Computed values

TiTa$_4$N$_6$(10$\bar{1}$2) surface [#182] by DFT-PBEsol → γ$_{surf}$ 2.39 J/m2
Y$_4$Ni$_3$ZrO$_{14}$(011) surface [#53], no spin by r2SCAN+U (remark: may be polar) → γ$_{surf}$ 1.32 J/m2
AgCuMgGeTe$_4$(123) surface [#82] by r2SCAN+rVV10 (remark: may be polar) → γ$_{surf}$ 0.52 J/m2
beryllium orthovanadate(21$\bar{3}$1) surface [#146] by DFT (r2SCAN) (remark: may be polar) → γ$_{surf}$ 0.96 J/m2
HgAl2SiSb4 [I-4], (100) surface by DFT (r2SCAN) (remark: perhaps lowered by a distortion) → γ$_{surf}$ 0.61 J/m2
Zr4N3 [P4/mmm], (201) surface by DFT-PBEsol → γ$_{surf}$ 1.89 J/m2
Ca$_3$Ag$_4$I$_{10}$(011) surface [#2] by DFT (r2SCAN) → γ$_{surf}$ 0.16 J/m2
potassium fluoride(10$\bar{1}$0) surface [#194] by DFT (r2SCAN) → γ$_{surf}$ 0.36 J/m2